Computed values

DFT-PBEsol gives rhombohedral TaLiO3 (space group R3c, No. 161) (LiNbO3-type phase, stretched in the [10-11] direction under uniaxial stress conditions) (remark: not checked against measurements; the functionals may not fail in the same way; in r2SCAN an instability sets in before the peak) a critical engineering strain εc at peak tensile stress of 7.9 %.

RPBE gives GaN (space group P63mc) (wurtzite structure, in tension along [2-1-13], other stresses relaxed) (remark: not checked against measurements) a critical engineering strain εc at peak tensile stress of 17.5 %.

DFT-r2SCAN gives cubic W (space group Im-3m, No. 229) (under uniaxial tension along [111], all other stress components relaxed) (remark: not checked against measurements) a critical engineering strain εc at peak tensile stress of 25 %.

DFT-r2SCAN gives GaP (space group F-43m) (in tension along [100], other stresses relaxed) (remark: not checked against measurements) a critical engineering strain εc at peak tensile stress of 32.5 %.

RPBE predicts that TaC (space group Fm-3m) (in tension along [100], other stresses relaxed) (remark: not checked against measurements; in r2SCAN an instability sets in before the peak) has a critical engineering strain εc at peak tensile stress of 15 %.

RPBE gives orthorhombic TiSi2 (space group Fddd, No. 70) (C54 phase, b < a < c, uniaxial tension along [100], all other stress components relaxed) (remark: not checked against measurements) a critical engineering strain εc at peak tensile stress of 11.6 %.

DFT-r2SCAN gives cubic SiC (space group F-43m, No. 216) (under uniaxial tension along [100], all other stress components relaxed) (remark: not checked against measurements) a critical engineering strain εc at peak tensile stress of 35 %.